DFT results

| compound | system | functional | nearest nonbonded approach of adsorbate H to surface S [Å] | largest Δd(Si-N) on adsorption [Å] |
|---|---|---|---|---|
| SiH2(NEt2)2 adsorbed on a free monolayer of WS2 | coverage 0.72 per nm², intact | r2SCAN+rVV10 | 2.85 | 0.019 |